With CHGNet 0.3.0 (machine-learned potential), we obtain for orthorhombic GeSi2O6 [No. 21] (+3% axial strain along [010] at fixed cross-section) an elastic strain energy of 5.401 meV per atom and a σ (uniaxial, tension positive) of 3.800 GPa.
With GFN1-xTB (tight binding), we obtain for In7P6As [R3m] (+1.6% biaxial strain in the (0001) plane) an elastic strain energy of 4.808 meV per atom and an avg. in-plane stress (+ = tension) of 1.778 GPa.
With MEAM (force field), we obtain for 3C-SiC ([001] axis strained uniaxially by -1%) an elastic strain energy of 1.025 meV per atom and a σ (uniaxial, tension positive) of -3.160 GPa.
Calculations on monoclinic ordered Sn0.25Si0.75O2 [No. 10] (biaxially strained by +0.8% in the (001) plane) with rigid-ion Morse (force field) yield an elastic strain energy of 1.652 meV per atom and an avg. in-plane stress (+ = tension) of 3.562 GPa.
With MACE-MPA-0 (machine-learned potential), we obtain for tetragonal ScGe2NbO8 [No. 82] ([001] axis strained uniaxially by +1%) an elastic strain energy of 0.574 meV per atom and a σ (uniaxial, tension positive) of 1.772 GPa.
With PET-MAD-S 1.6 (machine-learned potential), we obtain for tetragonal CuAuSn [No. 139] (-4.5% (110) biaxial strain, out-of-plane dimension fixed) an elastic strain energy of 61.28 meV per atom and an avg. in-plane stress (+ = tension) of -13.91 GPa.
Calculations on hexagonal LaZn5 [No. 191] (biaxially strained by -1.6% in the (0001) plane) with DFT-PBEsol (remark: doubtful) yield an elastic strain energy of 4.964 meV per atom.
Calculations on monoclinic ScGa3O6 [No. 8] (biaxially strained by +2% in the (001) plane) with PET-OMat-S+D3(BJ) (machine-learned potential) yield an elastic strain energy of 8.632 meV per atom and an avg. in-plane stress (+ = tension) of 5.948 GPa.